First-principles data

[PET-OMAD-S (machine-learned potential)] Sn2Ge2SeTe3 (space group Cm), +3% shear strain between [010] and [001]: strain energy Es = 2.074 meV atom⁻¹, tangential stress = 0.732 GPa
[CHGNet 0.3.0 (machine-learned potential)] Mg3S2Te (space group P-3m1), under uniaxial strain of -3% in the [11-20] direction, other dimensions fixed: strain energy Es = 5.426 meV atom⁻¹, uniaxial stress (tension positive) = -2.862 GPa
[PET-OMat-S+D3(BJ) (machine-learned potential)] Al5Sb3Te3 (space group Pmm2), +1% equibiaxial strain in (001): strain energy Es = 1.242 meV atom⁻¹, average in-plane stress (tensile positive) = 0.645 GPa
[PET-OMAD-S (machine-learned potential)] ordered Zr0.5Ti0.5Si2 (space group P-1), strained +4.5% in shear between [100] and [010]: strain energy Es = 6.678 meV atom⁻¹, tangential stress = 3.113 GPa
[PET-MAD-S 1.6 (machine-learned potential)] HfCo6Ge6 (space group P6/mmm), -1.6% biaxial strain in the (10-10) plane: strain energy Es = 8.403 meV atom⁻¹, average in-plane stress (tensile positive) = -6.803 GPa
[r²SCAN] SiO2 (space group I41/amd), -1% uniaxial strain along [100]: strain energy Es = 0.773 meV atom⁻¹, uniaxial stress (tension positive) = -1.236 GPa
[SevenNet-l3i5 (machine-learned potential)] WCo2Zn (space group P4/mmm), -2.4% equibiaxial strain in (001) (remark: doubtful: it relaxed to a cell whose proportions differ from the given one's by over 8%): strain energy Es = 19.77 meV atom⁻¹, average in-plane stress (tensile positive) = -11.18 GPa
[MACE-MPA-0+D3(BJ) (machine-learned potential)] GaAs5Se6Te3 (space group P3m1), -3% equibiaxial strain in (0001): strain energy Es = 11.78 meV atom⁻¹, average in-plane stress (tensile positive) = -2.785 GPa